## Zn2In2O5 [P6_3/mmc, No. 194]
PBE0@PBE results
theoretical band gap: 3.20 eV
expt.: Zn2In2O5 (phase not stated): band gap 2.9 eV (3.6e+20 carriers per cm³)

## RuNiAgAl2 [I4mm]
MACE-MPA-0 (machine-learned potential) results
lowest optical phonon frequency at Γ (imaginary shown as negative): 100.2 1/cm